compound; system; functional; remark; distance of closest approach at 1 eV [Å]; distance of closest approach at 3 eV [Å]; distance of closest approach at 10 eV [Å]; distance of closest approach at 30 eV [Å]; distance of closest approach at 100 eV [Å]
isolated Hf⁰–Ta⁰ atom pair; lowest electronic state found, head-on collision, by centre-of-mass energy; scalar-relativistic r²SCAN; "not checked against measurements; lacks spin-orbit coupling, which matters here"; 1.805; 1.737; 1.605; 1.420; 1.186